Simulation summary

formula, symmetry, case, method, remark, result
pristine Cu(100), -, "ordered monolayer of the phosphonic acid C18H39O3P (R-PO(OH)2 → RPO3* + H2, R = octadecyl), 4.51 molecules per nm², 2 per cell", rev-vdW-DF2, not checked against measurements, monolayer formation energy per molecule from the uncoated substrate and the vapor (negative values favorable) -2.42 eV; area-normalised energy of reaction between the uncoated substrate and the vapour (negative when exothermic) -10.9 eV/nm²; WF of the uncoated surface 4.81 eV
NiAl, "Pm-3m, #221", "Mg_Ni at the (110) APB, with a shift of 1/2[1-11], after sliding sideways from the ideal structure", PBEsol on r2SCAN geometries, not checked against measurements, segregation energy at the site closest to the fault plane (negative = bound) -0.429 eV
"In-Ga-Zn oxide (amorphous, 2:1:1 metal atomic ratio)", -, "O atom (bonded to 4 In; 3.54 Å from the defect) at an O vacancy (charge 0; the missing O was bonded to 3 In and 1 Ga; nearest metals In at 1.5 Å, In at 1.9 Å, Ga at 2.4 Å, In at 2.8 Å and Zn at 3.2 Å)", r2SCAN, not checked against measurements; a learned potential made the glass; includes a lasting rearrangement of the glass; with the core hole its sign may differ, "O 1s BE shift (initial state only) vs. mean O BE of the defect-free film 0.64 eV; O 1s binding energy shift in the initial-state approximation, relative to the same atom without the defect 0.29 eV"
amorphous HfO2 with 6.7 OH per nm², -, "CF3C2H4SH adsorbed, 1.19 nm² cell", transition-state theory on r2SCAN+rVV10, not checked against measurements; one patch of a glass that a learned potential made, activation energy for molecular desorption from the Arrhenius equation at 250 °C 1.07 eV; log10 of the attempt frequency for molecular desorption in s⁻¹ at 250 °C 18.7; log10 of the molecular desorption rate constant in s⁻¹ at 150 °C 5.9; log10 of the molecular desorption rate constant in s⁻¹ at 250 °C 8.3; log10 of the molecular desorption rate constant in s⁻¹ at 350 °C 10.0; log10 of the molecular desorption rate constant in s⁻¹ at 450 °C 11.2
reaction PI3(g) + e⁻ → PI2(g) + I⁻(g), -, -, CCSD(T)//ωB97X-D3(BJ), not checked against measurements, thermochemical threshold E_th(0 K) -1.16 eV
zincblende Si0.5Ge0.5, "F-43m, #216", "V_Si defect, an ordered alloy, charge -1, spin 3/2, about Td symmetry, nucleus: Si with 4 Ge at 2.40 to 2.41 Å, 4.76 Å from the atom with the most spin, mean of 12 alike", DD-PBE0 on HSE06 geometries, -, Voronoi spin population of the atom 0.000 electrons
an isolated pair of neutral Ge atoms, -, "lowest electronic state found, the interaction energy over the bare nuclei's repulsion", scalar-relativistic r2SCAN, not checked against measurements, interatomic screening function at 2 Å separation -0.000314
AlN, -, "B_Al defect, net spin 1 μB at charge +1 and 0 μB at charge 0", r2SCAN, such values missed their lab check, "effective harmonic phonon energy of the q = +1 potential energy curve in the +1/0 configuration coordinate diagram 48 meV; reorganisation energy λ for q = 0, starting at the q = +1 equilibrium geometry 1.37 eV; Huang-Rhys parameter for charge state 0, from the relaxed geometry of charge state +1 19; effective harmonic phonon energy of the q = 0 potential energy curve in the +1/0 configuration coordinate diagram 66 meV; 0 K emission peak width (FWHM) for capture of a CBM electron by the +1 charge state 0.47 eV"
bare W(110) surface, -, "reaction HfCp2Me2 → Hf(C5H5)2Me* + Me* (HfCp2Me2 = bis(cyclopentadienyl)dimethylhafnium) at a full inhibitor layer of trimethoxy(propyl)silane (bound by Si(nPr)(OMe)3 → SiC5H13O2* + CH2O* + ½ H2; 2.0 per nm²), 1.48 nm² cell", r2SCAN+rVV10, "an unconfirmed saddle; the inhibitors move aside, over an unknown barrier", QTAIM charge of the reacting W atom at the transition state -0.02 e; QTAIM charge of the reacting Hf atom at the transition state 2.01 e; QTAIM charge of the reacting C atom at the transition state -0.41 e
"hydrogenated amorphous silicon nitride (a-SiN:H, 20 at.% H, Si44N62H26 supercell)", -, "reaction Si-N + CH3OH → Si-OCH3 + H-N of one molecule with one Si-N bond, at one 1.79 Å bond picked for a low transition state, with the attacked Si bonded to 1 H and 3 N, and the leaving N to 1 H and 2 Si at angles of 119° and 126° to the bond", transition-state theory on r2SCAN+rVV10, not checked against measurements; the glass is a bond-switching model; no tunnelling or back reaction, "lg A at 25 °C (prefactor A in s⁻¹, incl. ZPVE contribution) 14.4; log₁₀ of the elementary-step rate constant in s⁻¹ once the molecule has reached the bond, at 400 °C 10.8; lg A at 400 °C (prefactor A in s⁻¹, incl. ZPVE contribution) 13.6; log₁₀ of the elementary-step rate constant in s⁻¹ once the molecule has reached the bond, at 900 °C 11.8; lg A at 900 °C (prefactor A in s⁻¹, incl. ZPVE contribution) 13.4"
gaseous ZnCl(Me-amd), -, "name: chloro(N,N'-dimethylacetamidinato)zinc", ωB97X-D3(BJ), -, "q_Hirshfeld(Zn) 0.52 e; q_Hirshfeld(Cl) -0.35 e; Hirshfeld charge on the N,N'-dimethylacetamidinato ligand -0.17 e"
"hydroxylated MgO(111), with 13.1 bridging OH per nm²", -, "Si atom (in C3H9Si; bonded to 3 C, and to O of the surface) of the adsorbed product of the step O-H* + SiMe3(NMe2) → O-SiMe3* + HNMe2, coverage 1.09 per nm²", r2SCAN ΔSCF on r2SCAN+rVV10 geometries, not checked against measurements; the product may have lower forms, Si 2p3/2 BE shift relative to gas-phase TMSDMA (Si bonded to N and 3 C) -1.67 eV; initial-state part of the Si 2p3/2 shift (relative to Si bonded to N and 3 C in gaseous SiMe3(NMe2)) -0.92 eV; final-state (screening) part of the Si 2p3/2 shift (relative to Si bonded to N and 3 C in gaseous SiMe3(NMe2)) -0.75 eV
an isolated pair of neutral Sc and Pb atoms, -, "lowest electronic state found, the interaction energy over the bare nuclei's repulsion", scalar-relativistic r2SCAN, "not checked against measurements; lacks spin-orbit coupling, which matters here", interatomic screening function at 1.6 Å separation 0.00117; interatomic screening function at 1.8 Å separation 0.000541; interatomic screening function at 2 Å separation 0.000193; interatomic screening function at 2.2 Å separation 1.03e-05; interatomic screening function at 2.4 Å separation -0.000108; interatomic screening function at 2.6 Å separation -0.000172
Sn on the Al site at the (101)[010] symmetric tilt grain boundary in θ-CuAl2, -, "most stable site, one solute atom per 0.92 nm²", r2SCAN, a lower structure of the clean boundary exists, shortest Sn-Cu distance from the solute 2.56 Å; shortest Sn-Al distance from the solute 2.96 Å; Bader charge on the Sn solute atom -0.17 e; Voronoi volume of the Sn solute 18.8 Å^3
zinc-blende AlAs, F-43m, "Hf on Al's site, charge +1", r2SCAN + T-matrix, not checked against measurements; the defect's scattering is probably a little low; a weak resonance can come from the cell's size, frequency of resonant phonon scattering 1.8 THz
formation of SiH3N(CH2)(CH3) and H2 from SiH3N(CH3)2 and a free H atom via gas-phase abstraction, -, -, PBE0-D3(BJ)//ωB97X-D3(BJ), the same calculation in ωB97M-V missed its lab check on activation energies, "Δ‡H at 298 K (doublet PES, referenced to separated reactants) -0.1 kJ/mol"